Computed values

B2 ClCs(110) surface, 5.6 Å slab / RPBE / ionization potential 5.25 eV [measured: ClCs (Pm-3m): ionisation energy = 7.71 eV (photoelectric threshold)]
Bi5SbSeTe8 (Cm), sheet, 2 layers / r2SCAN+D4 (remark: doubtful) / ionization potential 5.10 eV
Br₁₆CaCd₄Sr₃, nanosheet / DFT-HSE06 / ionization potential 8.23 eV
CGeSi₄(010) surface (No. 44), 3.6 Å slab / DFT-PBEsol / ionization potential 4.46 eV
Hf2PSeSCl, sheet / DFT-PBEsol (remark: doubtful) / ionization potential 5.35 eV
layered hexagonal AlN(0001) surface (No. 194), 6.3 Å slab / HSE06@PBE / ionization potential 6.32 eV [measured: AlN (P63mc): ionisation energy = 9.5 eV (air-exposed epitaxial film, unchanged after sputter and anneal, synchrotron ARUPS)]
In6Se5S (Cm), sheet, 2 layers / vdW-DF-cx (remark: doubtful) / ionization potential 5.77 eV
Hg2MgS2Se (I-4m2), (100) surface, 6.3 Å film / PW91 / ionization potential 5.45 eV